NiCoBaAs<sub>2</sub> [No. 119] was studied in r²SCAN, where its DOS at E<sub>F</sub> equals 0.64 per eV per atom. Within r²SCAN, Ni<sub>5</sub>Fe<sub>2</sub>V [No. 42] is found to have a DOS at E<sub>F</sub> of 0.76 per eV per atom. Within r²SCAN, In<sub>2</sub>RuNiLa<sub>6</sub> [No. 148] is found to have a DOS at E<sub>F</sub> of 0.83 per eV per atom. Within r²SCAN, CuNiBaSi [No. 164] is found to have a DOS at E<sub>F</sub> of 0.39 per eV per atom. Within r²SCAN, Ga<sub>2</sub>CoMg [No. 14] is found to have a DOS at E<sub>F</sub> of 0.14 per eV per atom. EuCa<sub>2</sub>AsCl<sub>3</sub> [No. 123] was studied in r²SCAN+rVV10, where its DOS at E<sub>F</sub> equals 0.019 per eV per atom. Y6CSe2S3 [C2/m] was studied in r²SCAN, where its DOS at E<sub>F</sub> equals 0.24 per eV per atom. 1T-Ta<sub>2</sub>CS<sub>2</sub> was studied in r²SCAN+rVV10, where its DOS at E<sub>F</sub> equals 0.26 per eV per atom. Within r²SCAN, TiRh2Cu [P4/mmm] is found to have a DOS at E<sub>F</sub> of 0.96 per eV per atom. Ga<sub>2</sub>Ni<sub>6</sub>Er<sub>3</sub> [No. 229] was studied in r²SCAN, where its DOS at E<sub>F</sub> equals 0.58 per eV per atom. Within r²SCAN+rVV10, Au<sub>2</sub>KRbTe<sub>2</sub> [No. 164] is found to have a DOS at E<sub>F</sub> of 0.020 per eV per atom. Within r²SCAN, Zr6InC [R-3] is found to have a DOS at E<sub>F</sub> of 0.62 per eV per atom. Within r²SCAN, Ag<sub>3</sub>RhCa<sub>2</sub> [No. 166] is found to have a DOS at E<sub>F</sub> of 0.36 per eV per atom. Within r²SCAN, SnPd<sub>7</sub>P<sub>2</sub>Te<sub>2</sub> [No. 139] is found to have a DOS at E<sub>F</sub> of 0.32 per eV per atom. Within r²SCAN, Al<sub>2</sub>Cu<sub>5</sub>V [No. 123] is found to have a DOS at E<sub>F</sub> of 0.20 per eV per atom. Within r²SCAN, Cu<sub>9</sub>MgSb<sub>2</sub> [No. 166] is found to have a DOS at E<sub>F</sub> of 0.25 per eV per atom. Within r²SCAN, CuCo<sub>2</sub>Sc<sub>6</sub> [No. 71] is found to have a DOS at E<sub>F</sub> of 0.98 per eV per atom. Al<sub>2</sub>Ru<sub>3</sub>Ge [No. 65] was studied in r²SCAN, where its DOS at E<sub>F</sub> equals 0.60 per eV per atom. Within r²SCAN, ZnRh<sub>2</sub>Y [No. 123] is found to have a DOS at E<sub>F</sub> of 0.38 per eV per atom. Ga<sub>4</sub>InCa<sub>5</sub> [No. 123] was studied in r²SCAN, where its DOS at E<sub>F</sub> equals 0.43 per eV per atom. Sc3Cu8Zn [R3m] was studied in r²SCAN, where its DOS at E<sub>F</sub> equals 0.61 per eV per atom. Within r²SCAN, Zn<sub>9</sub>Cu<sub>3</sub>Ba [No. 12] is found to have a DOS at E<sub>F</sub> of 0.39 per eV per atom. Within r²SCAN, NbHfSr<sub>2</sub>O<sub>6</sub> [No. 12] is found to have a DOS at E<sub>F</sub> of 0.27 per eV per atom. SnIr<sub>3</sub>Mg<sub>2</sub> [No. 166] was studied in r²SCAN, where its DOS at E<sub>F</sub> equals 0.61 per eV per atom. Sn<sub>2</sub>NbTi<sub>3</sub>C<sub>2</sub> [No. 156] was studied in r²SCAN, where its DOS at E<sub>F</sub> equals 0.49 per eV per atom. Within r²SCAN, Mg2AgAu4Sn [R-3m] is found to have a DOS at E<sub>F</sub> of 0.26 per eV per atom. Within r²SCAN, Tl3MnCr3Se8 [R-3m] is found to have a DOS at E<sub>F</sub> of 0.14 per eV per atom. Within r²SCAN, TaTiCAs [No. 164] is found to have a DOS at E<sub>F</sub> of 0.18 per eV per atom. InPtCoTi [No. 216] was studied in r²SCAN, where its DOS at E<sub>F</sub> equals 0.24 per eV per atom. Co2Pt2O7 [Fd-3m] was studied in r²SCAN+U, where its DOS at E<sub>F</sub> equals 0.35 per eV per atom. Al<sub>3</sub>Zn<sub>4</sub>MgY<sub>2</sub> [No. 115] was studied in r²SCAN, where its DOS at E<sub>F</sub> equals 0.33 per eV per atom. Within r²SCAN, InAgTi [No. 63] is found to have a DOS at E<sub>F</sub> of 0.35 per eV per atom.